Calculated properties

r²SCAN+rVV10 run on polar orthorhombic (Pca21) Hf0.5Zr0.5O2 with Gd on 6.25% of the cation sites, Ge on 3.12% of the cation sites and compensating vacancies on 1.56% of the O sites, stress-free, one quasi-random Zr15Hf14Gd2GeO63 cell, uniform polarization reversal through the tetragonal structure (remark: this method missed its lab check; real films switch at far lower fields) finished: ideal coercive field from the steepest point of the switching energy profile, forward = 7.8 MV/cm, ideal coercive field from the steepest point of the switching energy profile, backward = 6.0 MV/cm
PBEsol run on Mg-doped polar orthorhombic Hf₀.₅Zr₀.₅O₂ (Pca2₁) with Mg on 3.12% of cation sites and charge-compensating vacancies on 1.56% of O sites, (001) film at -2% biaxial strain, one quasi-random Zr16Hf15MgO63 cell, uniform polarization reversal with oxygen crossing the cation planes, through Pbcm (remark: the same calculation in r2SCAN+rVV10 missed its lab check; real films switch at far lower fields) finished: ideal coercive field from the steepest point of the switching energy profile, forward = 18.1 MV/cm, ideal coercive field from the steepest point of the switching energy profile, backward = 18.3 MV/cm
LDA run on w-GaN:Sc with Sc at 8.33% of cation sites, (0001) film at +1% biaxial strain, one quasi-random Ga44Sc4N48 cell, uniform polarization reversal through the layered hexagonal structure (remark: the same calculation in r2SCAN+rVV10 missed its lab check; real films switch at far lower fields) finished: ideal coercive field from the steepest point of the switching energy profile, forward = 36.8 MV/cm, ideal coercive field from the steepest point of the switching energy profile, backward = 36.9 MV/cm
r²SCAN+rVV10 run on w-GaN:Sc with Sc at 12.5% of cation sites, stress-free, one quasi-random Ga42Sc6N48 cell, uniform polarization reversal through the layered hexagonal structure (remark: this method missed its lab check; real films switch at far lower fields) finished: ideal coercive field from the steepest point of the switching energy profile, forward = 33.2 MV/cm, ideal coercive field from the steepest point of the switching energy profile, backward = 33.2 MV/cm
LDA run on Pca2₁ ZrO₂ with 3.12% Sn on the cation sites, stress-free, one quasi-random Zr31SnO64 cell, uniform polarization reversal through the tetragonal structure (remark: the same calculation in r2SCAN+rVV10 missed its lab check; real films switch at far lower fields) finished: ideal coercive field from the steepest point of the switching energy profile, forward = 10.7 MV/cm, ideal coercive field from the steepest point of the switching energy profile, backward = 10.7 MV/cm
r²SCAN+rVV10 run on w-Al₀.₆₇Sc₀.₃₃N:Lu with Lu at 4.17% of cation sites, stress-free, one quasi-random Al30Sc16Lu2N48 cell, uniform polarization reversal through the layered hexagonal structure (remark: this method missed its lab check; real films switch at far lower fields) finished: ideal coercive field from the steepest point of the switching energy profile, forward = 11.7 MV/cm, ideal coercive field from the steepest point of the switching energy profile, backward = 12.0 MV/cm
r²SCAN+rVV10 run on w-AlN:Lu with Lu at 8.33% of cation sites, (0001) film at 0% biaxial strain, one quasi-random Al44Lu4N48 cell, uniform polarization reversal through the layered hexagonal structure (remark: this method missed its lab check; real films switch at far lower fields) finished: ideal coercive field from the steepest point of the switching energy profile, forward = 35.6 MV/cm, ideal coercive field from the steepest point of the switching energy profile, backward = 35.6 MV/cm
r2SCAN run on Ba-doped polar orthorhombic ZrO₂ (Pca2₁) with Ba on 3.12% of cation sites and charge-compensating vacancies on 1.56% of O sites, (001) film at -3% biaxial strain, one quasi-random Zr31BaO63 cell, uniform polarization reversal with oxygen crossing the cation planes, through Pbcm (remark: the same calculation in r2SCAN+rVV10 missed its lab check; real films switch at far lower fields) finished: ideal coercive field from the steepest point of the switching energy profile, forward = 17.1 MV/cm, ideal coercive field from the steepest point of the switching energy profile, backward = 15.0 MV/cm
r²SCAN+rVV10 run on aluminum- and cerium-doped Pca2_1 Hf₀.₅Zr₀.₅O₂ with the two dopants on 6.25% and 3.12% of the cation sites respectively and 1.56% of the O sites vacant for charge compensation, stress-free, one quasi-random Zr15Hf14Al2CeO63 cell, uniform polarization reversal with the polar and spacer layers swapping roles (remark: this method missed its lab check; real films switch at far lower fields) finished: ideal coercive field from the steepest point of the switching energy profile, forward = 10.1 MV/cm, ideal coercive field from the steepest point of the switching energy profile, backward = 10.1 MV/cm
r2SCAN run on Ge-doped polar orthorhombic (Pca2_1) Hf₀.₅Zr₀.₅O₂ with Ge on 6.25% of the cation sites and uncompensated vacancies on 3.12% of the O sites, stress-free, one quasi-random Hf15Zr15Ge2O62 cell, uniform polarization reversal with oxygen crossing the cation planes, through Pbcm (remark: the same calculation in r2SCAN+rVV10 missed its lab check; real films switch at far lower fields) finished: ideal coercive field from the steepest point of the switching energy profile, forward = 14.2 MV/cm, ideal coercive field from the steepest point of the switching energy profile, backward = 14.4 MV/cm
r²SCAN+rVV10 run on Mg and Ti co-doped wurtzite GaN (16.7% and 16.7% of cation sites, respectively), stress-free, one quasi-random Ga32Mg8Ti8N48 cell, uniform polarization reversal through the layered hexagonal structure (remark: this method missed its lab check; real films switch at far lower fields) finished: ideal coercive field from the steepest point of the switching energy profile, forward = 25.0 MV/cm, ideal coercive field from the steepest point of the switching energy profile, backward = 25.7 MV/cm
r²SCAN+rVV10 run on gadolinium- and silicon-doped Pca2_1 HfO₂ with the two dopants on 6.25% and 3.12% of the cation sites respectively and 1.56% of the O sites vacant for charge compensation, stress-free, one quasi-random Hf29Gd2SiO63 cell, uniform polarization reversal with oxygen crossing the cation planes, through Pbcm (remark: this method missed its lab check; real films switch at far lower fields) finished: ideal coercive field from the steepest point of the switching energy profile, forward = 20.2 MV/cm, ideal coercive field from the steepest point of the switching energy profile, backward = 22.6 MV/cm
r2SCAN run on Er-doped polar orthorhombic Hf₀.₅Zr₀.₅O₂ (Pca2₁) with Er on 12.5% of cation sites and charge-compensating vacancies on 3.12% of O sites, stress-free, one quasi-random Hf14Zr14Er4O62 cell, uniform polarization reversal with oxygen crossing the cation planes, through Pbcm (remark: the same calculation in r2SCAN+rVV10 missed its lab check; real films switch at far lower fields) finished: ideal coercive field from the steepest point of the switching energy profile, forward = 23.5 MV/cm, ideal coercive field from the steepest point of the switching energy profile, backward = 29.7 MV/cm
LDA run on Ba-doped polar orthorhombic HfO₂ (Pca2₁) with Ba on 3.12% of cation sites and charge-compensating vacancies on 1.56% of O sites, (111) film at -1% biaxial strain, one quasi-random Hf31BaO63 cell, uniform polarization reversal with the polar and spacer layers swapping roles (remark: the same calculation in r2SCAN+rVV10 missed its lab check; the saddle didn't fully converge; real films switch at far lower fields) finished: ideal coercive field from the steepest point of the switching energy profile, forward = 14.8 MV/cm, ideal coercive field from the steepest point of the switching energy profile, backward = 11.1 MV/cm
LDA run on polar orthorhombic (Pca21) ZrO2 with Ge on 9.38% of the cation sites, stress-free, one quasi-random Zr29Ge3O64 cell, uniform polarization reversal with the polar and spacer layers swapping roles (remark: the same calculation in r2SCAN+rVV10 missed its lab check; the polar phase is strongly distorted; real films switch at far lower fields) finished: ideal coercive field from the steepest point of the switching energy profile, forward = 6.8 MV/cm, ideal coercive field from the steepest point of the switching energy profile, backward = 6.9 MV/cm
LDA run on Pca2₁ HfO₂ with 6.25% Ce on the cation sites, (111) film at +3% biaxial strain, one quasi-random Hf30Ce2O64 cell, uniform polarization reversal with the polar and spacer layers swapping roles (remark: the same calculation in r2SCAN+rVV10 missed its lab check; real films switch at far lower fields) finished: ideal coercive field from the steepest point of the switching energy profile, forward = 15.6 MV/cm, ideal coercive field from the steepest point of the switching energy profile, backward = 15.6 MV/cm
PBEsol run on polar orthorhombic (Pca21) Hf0.5Zr0.5O2 with Gd on 6.25% of the cation sites and compensating vacancies on 1.56% of the O sites, (111) film at -3% biaxial strain, one quasi-random Hf15Zr15Gd2O63 cell, uniform polarization reversal with the polar and spacer layers swapping roles (remark: the same calculation in r2SCAN+rVV10 missed its lab check; real films switch at far lower fields) finished: ideal coercive field from the steepest point of the switching energy profile, forward = 8.9 MV/cm, ideal coercive field from the steepest point of the switching energy profile, backward = 4.6 MV/cm
LDA run on w-Al₀.₇₅Sc₀.₂₅N:B with B at 8.33% of cation sites, (0001) film at -2% biaxial strain, one quasi-random Al32Sc12B4N48 cell, uniform polarization reversal through the layered hexagonal structure (remark: the same calculation in r2SCAN+rVV10 missed its lab check; real films switch at far lower fields) finished: ideal coercive field from the steepest point of the switching energy profile, forward = 26.8 MV/cm, ideal coercive field from the steepest point of the switching energy profile, backward = 28.0 MV/cm
LDA run on polar orthorhombic (Pca21) HfO2 with Mg on 3.12% of the cation sites and compensating vacancies on 1.56% of the O sites, (111) film at 0% biaxial strain, one quasi-random Hf31MgO63 cell, uniform polarization reversal with oxygen crossing the cation planes, through Pbcm (remark: the same calculation in r2SCAN+rVV10 missed its lab check; real films switch at far lower fields) finished: ideal coercive field from the steepest point of the switching energy profile, forward = 19.5 MV/cm, ideal coercive field from the steepest point of the switching energy profile, backward = 18.2 MV/cm
LDA run on w-AlN:Y with Y at 4.17% of cation sites, stress-free, one quasi-random Al46Y2N48 cell, uniform polarization reversal through the layered hexagonal structure (remark: the same calculation in r2SCAN+rVV10 missed its lab check; real films switch at far lower fields) finished: ideal coercive field from the steepest point of the switching energy profile, forward = 26.6 MV/cm, ideal coercive field from the steepest point of the switching energy profile, backward = 26.6 MV/cm
r²SCAN+rVV10 run on w-AlN:Sc with Sc at 41.7% of cation sites, (0001) film at +3% biaxial strain, one quasi-random Al28Sc20N48 cell, uniform polarization reversal through the layered hexagonal structure (remark: this method missed its lab check; real films switch at far lower fields) finished: ideal coercive field from the steepest point of the switching energy profile, forward = 5.0 MV/cm, ideal coercive field from the steepest point of the switching energy profile, backward = 5.2 MV/cm
r²SCAN+rVV10 run on Pca2₁ ZrO₂ with 6.25% Ge on the cation sites, (111) film at 0% biaxial strain, one quasi-random Zr30Ge2O64 cell, uniform polarization reversal through the tetragonal structure (remark: this method missed its lab check; real films switch at far lower fields) finished: ideal coercive field from the steepest point of the switching energy profile, forward = 9.4 MV/cm, ideal coercive field from the steepest point of the switching energy profile, backward = 7.5 MV/cm
LDA run on polar orthorhombic (Pca21) ZrO2 with Ce on 12.5% of the cation sites, stress-free, one quasi-random Zr28Ce4O64 cell, uniform polarization reversal with the polar and spacer layers swapping roles (remark: the same calculation in r2SCAN+rVV10 missed its lab check; real films switch at far lower fields) finished: ideal coercive field from the steepest point of the switching energy profile, forward = 7.7 MV/cm, ideal coercive field from the steepest point of the switching energy profile, backward = 7.4 MV/cm
r2SCAN run on w-GaN:Gd with Gd at 8.33% of cation sites, stress-free, one quasi-random Ga44Gd4N48 cell, uniform polarization reversal through the layered hexagonal structure (remark: the same calculation in r2SCAN+rVV10 missed its lab check; real films switch at far lower fields) finished: ideal coercive field from the steepest point of the switching energy profile, forward = 35.1 MV/cm, ideal coercive field from the steepest point of the switching energy profile, backward = 35.0 MV/cm
PBEsol run on polar orthorhombic (Pca21) ZrO2 with Ce on 12.5% of the cation sites, with the dopants filling adjacent cation planes in turn, normal to the polar phase's a axis, stress-free, Zr28Ce4O64 cell, uniform polarization reversal with the polar and spacer layers swapping roles (remark: the same calculation in r2SCAN+rVV10 missed its lab check; real films switch at far lower fields) finished: ideal coercive field from the steepest point of the switching energy profile, forward = 6.8 MV/cm, ideal coercive field from the steepest point of the switching energy profile, backward = 7.0 MV/cm
r²SCAN+rVV10 run on Pca2₁ ZrO₂ with 6.25% Si on the cation sites, (001) film at -3% biaxial strain, one quasi-random Zr30Si2O64 cell, uniform polarization reversal with oxygen crossing the cation planes, through Pbcm (remark: this method missed its lab check; real films switch at far lower fields) finished: ideal coercive field from the steepest point of the switching energy profile, forward = 23.3 MV/cm, ideal coercive field from the steepest point of the switching energy profile, backward = 23.2 MV/cm
r²SCAN+rVV10 run on Sc-doped polar orthorhombic ZrO₂ (Pca2₁) with Sc on 6.25% of cation sites and charge-compensating vacancies on 1.56% of O sites, (001) film at +1% biaxial strain, one quasi-random Zr30Sc2O63 cell, uniform polarization reversal with oxygen crossing the cation planes, through Pbcm (remark: this method missed its lab check; real films switch at far lower fields) finished: ideal coercive field from the steepest point of the switching energy profile, forward = 14.7 MV/cm, ideal coercive field from the steepest point of the switching energy profile, backward = 14.4 MV/cm
r²SCAN+rVV10 run on Zn and Mo co-doped wurtzite GaN (12.5% and 4.17% of cation sites, respectively), stress-free, one quasi-random Ga40Zn6Mo2N48 cell, uniform polarization reversal through the layered hexagonal structure (remark: this method missed its lab check; real films switch at far lower fields) finished: ideal coercive field from the steepest point of the switching energy profile, forward = 30.3 MV/cm, ideal coercive field from the steepest point of the switching energy profile, backward = 31.1 MV/cm
r2SCAN run on aluminum- and scandium-doped Pca2_1 HfO₂ with the two dopants on 6.25% and 6.25% of the cation sites respectively and 3.12% of the O sites vacant for charge compensation, stress-free, one quasi-random Hf28Al2Sc2O62 cell, uniform polarization reversal through the tetragonal structure (remark: the same calculation in r2SCAN+rVV10 missed its lab check; the tetragonal structure is distorted; real films switch at far lower fields) finished: ideal coercive field from the steepest point of the switching energy profile, forward = 13.4 MV/cm, ideal coercive field from the steepest point of the switching energy profile, backward = 38.4 MV/cm
PBEsol run on wurtzite AlN with Lu on 16.7% of the cation sites, (0001) film at -1% biaxial strain, one quasi-random Al40Lu8N48 cell, uniform polarization reversal through the layered hexagonal structure (remark: the same calculation in r2SCAN+rVV10 missed its lab check; real films switch at far lower fields) finished: ideal coercive field from the steepest point of the switching energy profile, forward = 33.7 MV/cm, ideal coercive field from the steepest point of the switching energy profile, backward = 33.7 MV/cm
r2SCAN run on Pca2₁ HfO₂ with 9.38% Ti on the cation sites, stress-free, one quasi-random Hf29Ti3O64 cell, uniform polarization reversal with oxygen crossing the cation planes, through Pbcm (remark: the same calculation in r2SCAN+rVV10 missed its lab check; real films switch at far lower fields) finished: ideal coercive field from the steepest point of the switching energy profile, forward = 16.3 MV/cm, ideal coercive field from the steepest point of the switching energy profile, backward = 16.4 MV/cm
r2SCAN run on Si-doped polar orthorhombic (Pca2_1) Hf₀.₅Zr₀.₅O₂ with Si on 3.12% of the cation sites and uncompensated vacancies on 1.56% of the O sites, stress-free, one quasi-random Zr16Hf15SiO63 cell, uniform polarization reversal with oxygen crossing the cation planes, through Pbcm (remark: the same calculation in r2SCAN+rVV10 missed its lab check; real films switch at far lower fields) finished: ideal coercive field from the steepest point of the switching energy profile, forward = 15.4 MV/cm, ideal coercive field from the steepest point of the switching energy profile, backward = 15.8 MV/cm